First-principles data

PBEsol+DMFT gives Ni2P (I4/mcm) (at 8 GPa) a largest lasting magnetic moment of any d shell in the paramagnetic regime of 0.054 Bohr magnetons, a max. instantaneous d moment of 0.969 Bohr magnetons and an effective mass enhancement of 1.235.
PET-MAD-S 1.6 (machine-learned potential) predicts that LiS3V (Cm, no. 8) has a bulk modulus of 16 GPa.
HSE06 predicts that CrIr2Ru4Ti (Cmmm, no. 65) has an E_f of -0.10 eV per atom.
PET-MAD-S 1.6 (machine-learned potential) gives Hf2RhZr (P4/mmm, no. 123) (-1.6% strain applied along the [110] axis) a wavenumber of the lowest-lying optical phonon at the Brillouin zone centre (negative if imaginary) of 82.82 1/cm.
r2SCAN predicts that AgCdInSe3 (Cm, no. 8) (remark: without LO-TO splitting) has a highest-frequency Γ mode without LO–TO splitting of 221 1/cm.
HSE12 predicts that In4N2PSb (P-4m2, no. 115) has a mean atomic volume of 21.7 Å³ per atom.
LDA gives Be4CdS8Zn3 (P3m1, no. 156) a computed electronic band gap of 2.02 eV.
PBEsol+DMFT gives KRhSe2 (P-3m1, no. 164) a largest lasting magnetic moment of any d shell in the paramagnetic regime of 0.055 Bohr magnetons and a max. instantaneous d moment of 1.167 Bohr magnetons.
rVV10 gives Al2La2Sc (Cmmm, no. 65) (remark: doubtful: it includes the strain energy of another functional's geometry) an E_f of -0.20 eV per atom.
r2SCAN gives Ta2V2CN (P3m1) (on the lattice of Ta2Nb2CN) a basal-plane ρ_e-ph at 300 K of 45.70 μΩ·cm, a phonon-limited resistivity along the c axis at 300 K of 40.05 μΩ·cm, an electron-phonon interaction constant lambda of 0.569 and an electron mean free path at 300 K of 3.526 nm.
HSE06 predicts that CaTe (Pm-3m) has a computed minimum direct band gap of 0.400 eV.
r2SCAN gives Cu2MgY (P4/mmm, no. 123) (fixed MgScCu2 cell) a computed electronic band gap of 0.00 eV.
PBEsol predicts that CoFe2 (Cmmm, no. 65) has an E_f of -0.03 eV per atom.
PBEsol predicts that AsB2In2N3 (Pmm2, no. 25) has a mean atomic volume of 13.2 Å³ per atom.
HSE06 gives BaYZn2Ge2 (P-3m1) (on the lattice of BaCaZn2Ge2) a computed electronic band gap of 0.00 eV.
HSE06 gives Al2PSb (Pmc21, no. 26) a lattice parameter a of 4.099 Å, a b-axis lattice constant of 7.109 Å, a c-axis length of 6.740 Å, a D_calc of 3.495 g/cm³, an avg. NN distance r_NN of 2.451 Å and an average distance from Al to its 4 nearest neighbors of 2.522 Å.
r2SCAN+SOC predicts that HfIrCuAl (F-43m) has a mean atomic volume of 15.3 Å³ per atom.
PBEsol gives CGe5Si2 (P3m1, no. 156) (+0.75% strain applied along the [11-20] axis) a computed electronic band gap of 0.00 eV.
r2SCAN gives O2Pb (I4/m, no. 87) a wavenumber of the lowest-lying optical phonon at the Brillouin zone centre (negative if imaginary) of 48.03 1/cm.
r2SCAN gives D022 Ni3Ta (I4/mmm, no. 139) (-3.6% equibiaxial strain in (001), other strain components zero) an avg. NN distance r_NN of 2.453 Å, a minimum first-shell distance around Ta of 2.453 Å and a distance from tantalum to the furthest atom in its first coordination sphere of 2.539 Å.
HSE06+D3(BJ) predicts that FN3O2S (Cc, no. 9) (external pressure of 1 GPa) has a computed electronic band gap of 6.26 eV.
vdW-DF-cx predicts that GaLiTiZn (Pmmm, no. 47) has a density of states N(E) averaged over approximately E_F ± 0.2 eV of 0.528 states/eV per atom and an average v_F of 3.902 10⁵ m/s.
PBEsol gives Cd4HgSeTe4 (I-4, no. 82) (-2.4% strain applied along the [110] axis) a computed electronic band gap of 0.23 eV.
r2SCAN gives LaNiPdTi2 (I4mm, no. 107) a density of states N(E) averaged over approximately E_F ± 0.2 eV of 0.898 states/eV per atom.